First-principles data

crystal & symmetry & case & theory & result \\
\hline
hexagonal GaNb$_3$O$_6$(0001) & P6$_3$/mcm & - & DFT (r2SCAN) & work function 5.35 eV \\
orthorhombic GaCrO$_4$ & Cmcm & - & hybrid DFT (HSE06) & calculated least direct gap 2.21 eV; density 4.59 g/cm³; energy above competing phases 176 meV/atom \\
Rb2CdO2 & P-62m & - & DFT (r2SCAN) & volume 24.4 Å³ per atom \\
orthorhombic GdMgAlO$_4$ & Pmc2$_1$ & - & hybrid DFT (HSE06) & calculated band gap 4.52 eV \\
Sr3BrCl5 & C2/m & (11-1) surface & r2SCAN+rVV10 & surface energy 0.36 J/m² \\
cubic Mn$_3$MoN$_4$ & P-43m & - & DFT (r2SCAN) & formation energy -0.59 eV per atom \\
orthorhombic Lu$_2$SnS$_4$ & Pnma & - & r2SCAN+rVV10 & magnetic moment 0.00 μB per atom \\
In2SnS & I-42d & - & HSE06+D3 & volume 29.6 Å³ per atom \\